Computed values

* Ce6Pa4O19 (Cm): r2SCAN minimum Pa–O interatomic distance 2.17 angstrom, minimum Ce–O interatomic distance 2.35 angstrom
* Ta-Fe-Rh-Pt compound TaFeRhPt (Pmmm): r2SCAN minimum Fe–Pt interatomic distance 2.70 angstrom, minimum Ta–Rh interatomic distance 2.70 angstrom